Computed values

r2SCAN run on Ti2RhPd [I4/mmm, No. 139] finished: wavelength of the dip in reflectivity = 460 nm, reflectance at the local minimum of the reflection spectrum = 48 %
r2SCAN run on Pt2Cu3Zn [Cmmm, No. 65] finished: imaginary part of the interband dielectric function at 3 eV = 11, imaginary part of the interband dielectric function at 5 eV = 5.8
r2SCAN run on Ca2V2O7(O2) [C2/c] finished: dE_g/dP = -30.5 meV/GPa, calculated band gap volume deformation potential = 1.27 eV, calculated logarithmic volume derivative of the minimum direct bandgap = 1.18 eV, volume dependence of the magnetic moment, ∂ln m/∂ln V = 0.02, modulus of hydrostatic compression = 41.5 GPa
r²SCAN+rVV10 run on C4H2Cl2N4O2 [C2/c] finished: effective mass of holes in the b direction = 2.1 m_0, m_h* (12° from a) = 3.7 m_0, m_h at 12° to the (001) plane normal = 8.4 m_0